Computed values

DD-r2SCAN predicts that the Cd$_{\mathrm{Si}}$ defect in 4H-SiC (energetically preferred configuration in each charge state) (remark: not checked against measurements) has a relaxation volume (charge -2, Fermi level at the valence band top) of 11.8 Å³, a relaxation volume (charge -2, Fermi level at the conduction band bottom) of 10.9 Å³, a slope of the formation energy with tensile biaxial strain in the (001) plane (charge -2, Fermi level at the valence band top) of -245 meV/% and a slope of the formation energy with tensile strain under uniaxial stress along [100] (charge -2, Fermi level at the valence band top) of -98 meV/%.